Simulation summary

Within PBEsol, ThCu$_2$Sb$_2$ [P$\bar{3}$m1, no. 164] is found to have a density of states within about 0.2 eV of the Fermi level of 0.179 states/eV per atom.
Within PBEsol, VPt$_2$Se$_5$Te [P3m1, no. 156] is found to have a density of states within about 0.2 eV of the Fermi level of 0.400 states/eV per atom, a spin polarisation near the Fermi level of 64.46 % and a largest spin moment on one atom of 1.976 μB.
Within HSEsol+SOC, La$_3$Zn$_4$Si$_2$ [P$\bar{6}$2m, no. 189] (keeping the Sc$_3$Zn$_4$Si$_2$ lattice) is found to have a density of states within about 0.2 eV of the Fermi level of 0.321 states/eV per atom.
Cd$_4$PbTe$_5$ [R$\bar{3}$m, no. 166] (at 1.5 GPa) was studied in r2SCAN (remark: doubtful), where its density of states within about 0.2 eV of the Fermi level equals 0.220 states/eV per atom.
Pt$_3$CoGe$_4$ [Pm, no. 6] was studied in PBEsol, where its density of states within about 0.2 eV of the Fermi level equals 0.327 states/eV per atom, its shear modulus (Hill average) equals 69.34 GPa, its Young's modulus (Hill average) equals 183.4 GPa, its Poisson's ratio (Hill average) equals 0.322, its longitudinal speed of sound in a polycrystal equals 4.558 km/s and its transverse speed of sound in a polycrystal equals 2.334 km/s.
Mn$_4$AuC$_2$As [P$\bar{6}$m2, no. 187] was studied in BEEF-vdW (remark: doubtful), where its density of states within about 0.2 eV of the Fermi level equals 0.457 states/eV per atom.
Within r2SCAN, Ca$_2$NiGe$_2$ [C2/m, no. 12] is found to have a density of states within about 0.2 eV of the Fermi level of 0.467 states/eV per atom.
Within WC, LaCuGa$_3$ [I4mm, no. 107] (ε_[110] = +1%, uniaxial) is found to have a density of states within about 0.2 eV of the Fermi level of 0.324 states/eV per atom, an energy relative to the unstrained cell of 0.646 meV/atom and a uniaxial stress, positive in tension of 1.046 GPa.
TaPt$_6$Sb [P4/mmm, no. 123] was studied in HSE06, where its density of states within about 0.2 eV of the Fermi level equals 0.468 states/eV per atom.
Ta$_4$CrMo [Amm2, no. 38] was studied in PBEsol, where its density of states within about 0.2 eV of the Fermi level equals 0.897 states/eV per atom.
Within LDA, FeCo$_2$Ni [I$\bar{4}$m2, no. 119] ((001) plane strained biaxially by +0.8%) is found to have a density of states within about 0.2 eV of the Fermi level of 0.974 states/eV per atom, a mean Fermi velocity of 2.811 10⁵ m/s, a spin polarisation near the Fermi level of -28.57 %, a largest spin moment on one atom of 2.469 μB, a magnetocrystalline anisotropy (positive for an easy axis) of 0.023 meV/atom and a magnetocrystalline anisotropy per volume (positive for an easy axis) of 0.362 MJ/m³.
Within rev-vdW-DF2, AuIn [Pnma, no. 62] (ε_[100] = +3.6%, uniaxial) is found to have a density of states within about 0.2 eV of the Fermi level of 0.317 states/eV per atom.
Within r2SCAN, CaRhFeGe$_2$ [I$\bar{4}$m2, no. 119] is found to have a density of states within about 0.2 eV of the Fermi level of 0.643 states/eV per atom, a spin polarisation near the Fermi level of -20.73 % and a largest spin moment on one atom of 2.702 μB.
Within OFR2, Au$_4$Ag$_4$Ge [I4/mmm, no. 139] (keeping the Au$_4$Ag$_4$Sn lattice) is found to have a density of states within about 0.2 eV of the Fermi level of 0.300 states/eV per atom.
Within r2SCAN+rVV10, W2Ta3Ni [P4/mmm] is found to have a density of states within about 0.2 eV of the Fermi level of 0.870 states/eV per atom.
Within PBEsol, alpha-Ta2C [P-3m1] (+3% biaxial strain in the (11-20) plane, other dimensions held) is found to have a density of states within about 0.2 eV of the Fermi level of 0.246 states/eV per atom, an energy relative to the unstrained cell of 45.12 meV/atom and a mean in-plane stress, positive in tension of 16.84 GPa.